DFT results

| Formula | Space group | Case | Method | Remark | Result |
|---|---|---|---|---|---|
| EuO₆SnTe | P312 | calculated at 600 K | DFT-r2SCAN | - | median free path of the heat carriers 14 nm; median v_g of heat-carrying phonons 2.6 km/s; median lifetime of heat-carrying phonons 5.8 ps |
| F₂O₆P₂Te | P-3 | - | r²SCAN+rVV10 | - | nearest-neighbour bond length d(P–O) 1.52 Å; nearest-neighbour bond length d(P–F) 1.54 Å; nearest-neighbour bond length d(Te–O) 2.15 Å |
| AlGaO₆Te | P4₂nm | - | DFT-r2SCAN | - | n (E ⊥ c) 1.920; refractive index for polarisation parallel to the c-axis 1.997 |
| 3R-molybdenum sulfide selenide | R3m | - | HSE06+SOC | - | intrinsic Seebeck coefficient at 900 K -67 uV/K |
| MgZnS2 | R3m | holes | r²SCAN+SOC | - | Seebeck coefficient at 600 K and a carrier concentration of 1e+18 cm⁻³ 720 uV/K; Seebeck coefficient at 600 K and a carrier concentration of 1e+19 cm⁻³ 522 uV/K; Seebeck coefficient at 600 K and a carrier concentration of 1e+20 cm⁻³ 328 uV/K; Seebeck coefficient at 600 K and a carrier concentration of 1e+21 cm⁻³ 152 uV/K |
| C8H10CdK2N2 | C2/c | holes | HSE06+SOC | - | highest power factor normalised by the relaxation time at 300 K 6.6 ×10¹⁰ W/(m K² s); highest power factor normalised by the relaxation time at 600 K 9.3 ×10¹⁰ W/(m K² s); highest power factor normalised by the relaxation time at 900 K 11 ×10¹⁰ W/(m K² s) |
| Sc2Ge3 | Immm | - | DFT-r2SCAN | - | pressure shift rate of the highest-frequency vibrational mode 5.3 cm-1/GPa; Gruneisen parameter of the highest phonon mode 1.66; lowest mode Grüneisen constant from 50 cm-1 upwards 0.2; B 87 GPa |
| Mo3Al8 | C2/m | holes | r²SCAN+SOC | The undoped crystal's own electrons and holes change the coefficient by 10 μV/K or more up to 10²⁰ per cm³ at 300 K, up to 10²¹ at 600 K and up to 10²¹ at 900 K, and the second set's often at heavier doping and lower temperature too. Those values, of which some even have their sign reversed, hang on the overlap, and on giving electrons and holes the same relaxation time. HSE06 gives these bands a gap of 0.18 eV | Seebeck coefficient at 900 K and a carrier concentration of 1e+18 cm⁻³ -58 uV/K; Seebeck coefficient at 900 K and a carrier concentration of 1e+19 cm⁻³ -56 uV/K; Seebeck coefficient at 900 K and a carrier concentration of 1e+20 cm⁻³ -39 uV/K; Seebeck coefficient at 900 K and a carrier concentration of 1e+21 cm⁻³ 78 uV/K |